We ran LDA on C9H5N (P-1) and found that its calculated Eg^dir is 2.890 eV.